Simulation summary

According to harmonic transition-state theory on RPBE//rev-vdW-DF2, CH3OH* → CH3O* + H* on Mo(110) precovered with 2.9 (CH3)3CN/nm² (surface cell area 1.75 nm²) has a log10 of the reverse rate constant in s⁻¹ at 300 °C, per site at unit coverages of -0.2.

At the harmonic transition-state theory on r2SCAN+rVV10//rev-vdW-DF2 level, the surface step CpIr(cod)* → CpIr(cyclo[CH2CH2CHCHCH2CHCHCH])* + H* on the Ir(100) surface (cod: 1,5-cyclooctadiene) (remark: the same calculation in rev-vdW-DF2 missed its lab check on barriers; an adsorbate's ring lies on the surface, and has nearly left its metal) shows a log10 of the reverse rate constant in s⁻¹ at 300 °C, per site at unit coverages of -25.9.

At the harmonic transition-state theory on r2SCAN+rVV10//rev-vdW-DF2 level, the reaction HCl* + O* → OH* + Cl* on Si/Ti-terminated C54-TiSi2(131) (axes a < b < c) (remark: the same calculation in rev-vdW-DF2 missed its lab check on barriers; a reactant or product has no intact minimum) shows a log10 of the reverse rate constant in s⁻¹ at 300 °C, per site at unit coverages of -2.2.

According to harmonic transition-state theory on RPBE//rev-vdW-DF2, the elementary step SiHCl3* → SiHCl2* + Cl* on the Si termination of NbSi2(10-12) at 6.5 nm⁻² Br precoverage (surface cell area 1.53 nm²) (remark: the surface itself rearranges; the layer rearranges into a higher form than its reference, and a lower one may exist) has a log10 of the reverse rate constant in s⁻¹ at 300 °C, per site at unit coverages of -3.6 and a log10 of the reactive sticking coefficient at 300 °C, neglecting site blocking by the layer of -39.0.

At the harmonic transition-state theory on optB88-vdW//rev-vdW-DF2 level, the reaction Si2H6* → SiH3SiH2* + H* on Rh(211) precovered with 5.6 Cl per nm² (1.07 nm² cell) (remark: the same calculation in rev-vdW-DF2 missed its lab check on clean surfaces' barriers; a bond is so stretched that an adsorbate may be little more than its pieces; an adsorbed state may be short-lived; the saddle has no imaginary mode on a rigid slab; the saddle is mainly another motion than the bond's breaking) shows a log10 of the reverse rate constant in s⁻¹ at 300 °C, per site at unit coverages of -2.6.

At the harmonic transition-state theory on RPBE//rev-vdW-DF2 level, the reaction CoH(PF3)4* → Co(PF3)4* + H* on Co/Si-terminated CoSi(100) precovered with 5.1 P per nm² (1.56 nm² cell) (remark: the surface itself rearranges) shows a log10 of the reverse rate constant in s⁻¹ at 300 °C, per site at unit coverages of 8.1.

At the harmonic transition-state theory on RPBE//rev-vdW-DF2 level, the reaction CH3CH2OH* + F* → CH3CH2O* + HF* on Ru(0001) precovered with 11.8 F per nm² (1.02 nm² cell) (remark: an adsorbed state may be short-lived) shows a log10 of the reverse rate constant in s⁻¹ at 300 °C, per site at unit coverages of 4.9.

At the harmonic transition-state theory on optB88-vdW//rev-vdW-DF2 level, the reaction Al(acac)Cl2* → Al(acac)Cl* + Cl* on Al-terminated NiAl(100) (acac: acetylacetonate) (remark: the same calculation in rev-vdW-DF2 missed its lab check on barriers) shows a log10 of the reverse rate constant in s⁻¹ at 300 °C, per site at unit coverages of 9.4 and a log10 of the reaction probability per gas-surface collision at 300 °C of 0.0.

According to harmonic transition-state theory on optB88-vdW//rev-vdW-DF2, bond scission SiH2Cl2* → SiHCl2* + H* on Ru/Si-terminated CsCl-structure RuSi(110) bearing 16.5 Ru per nm² (surface cell area 0.97 nm²) (remark: the same calculation in rev-vdW-DF2 missed its lab check on clean surfaces' barriers; the surface itself rearranges; the program warned about an electronic state; an adsorbed state may be short-lived; no saddle was found on the path; further bonds break past the saddle) has a log10 of the reverse rate constant in s⁻¹ at 300 °C, per site at unit coverages of -4.5.

At the harmonic transition-state theory on optB88-vdW//rev-vdW-DF2 level, the surface reaction AlH(CH3)2Cl* → AlH(CH3)Cl* + CH3* on θ-phase CuAl2(101) (Al/Cu termination) (remark: the same calculation in rev-vdW-DF2 missed its lab check on barriers; the barrier may be far too high, as the path may not begin at the reactant's lowest pose) shows a log10 of the reverse rate constant in s⁻¹ at 300 °C, per site at unit coverages of 5.2.

According to harmonic transition-state theory on r2SCAN+rVV10//rev-vdW-DF2, the reaction H2* → 2 H* on Ni-terminated δ-Ni2Si(100) (axes b < a < c) precovered with 13.4 Si per nm² (surface cell area 1.05 nm²) (remark: the same calculation in rev-vdW-DF2 missed its lab check on clean surfaces' barriers; the surface itself rearranges) has a log10 of the reverse rate constant in s⁻¹ at 300 °C, per site at unit coverages of -7.9.

According to harmonic transition-state theory on RPBE//rev-vdW-DF2, the reaction Si3H8* → SiH3SiH2SiH2* + H* on Ni/Si-terminated NiSi(111) precovered with 2.6 PF3 per nm² (1.16 nm² cell) has a log10 of the reverse rate constant in s⁻¹ at 300 °C, per site at unit coverages of -0.2.

According to harmonic transition-state theory on r2SCAN+rVV10//rev-vdW-DF2, the reaction Co(acac)3* → Co(acac)2* + acac* on Si-terminated CoSi2(111) precovered with 4.0 Si per nm² (1.49 nm² cell, acac: acetylacetonate) (remark: the same calculation in rev-vdW-DF2 missed its lab check on clean surfaces' barriers; the surface itself rearranges; DFT didn't follow the whole path) has a log10 of the reverse rate constant in s⁻¹ at 300 °C, per site at unit coverages of -3.8.

At the harmonic transition-state theory on r2SCAN+rVV10//rev-vdW-DF2 level, the reaction Al(CH3CH(CH2)CH3)2(iPr-amd)* → Al(CH3CH(CH2)CH3)2* + iPr-amd* on Al/Cu-terminated η2-CuAl(001) (axes b < c < a) (iPr-amd: N,N'-diisopropylacetamidinate) (remark: the same calculation in rev-vdW-DF2 missed its lab check on barriers; no saddle, as the path falls straight to the products) shows a log10 of the reverse rate constant in s⁻¹ at 300 °C, per site at unit coverages of 5.2 and a log10 of the reaction probability per gas-surface collision at 300 °C of 0.0.

According to harmonic transition-state theory on rev-vdW-DF2, scission of surface-bound W(C2H5)Br4 into surface-bound WBr4 and C2H5 on W(110) (remark: this method missed its lab check on barriers; only an estimate, as no saddle converged; a reactant or product has no intact minimum) has a log10 of the reverse rate constant in s⁻¹ at 300 °C, per site at unit coverages of -1.6.

At the harmonic transition-state theory on optB88-vdW//rev-vdW-DF2 level, the dissociation of adsorbed MoCl into adsorbed Mo and Cl on the Si-terminated Mo3Si(110) surface precovered with 5.9 O per nm² (surface cell area 1.35 nm²) (remark: the same calculation in rev-vdW-DF2 missed its lab check on clean surfaces' barriers; the layer rearranges into a higher form than its reference, and a lower one may exist; the barrier may be too high, as the path starts above the reactants' lowest state) shows a log10 of the reverse rate constant in s⁻¹ at 300 °C, per site at unit coverages of 8.5.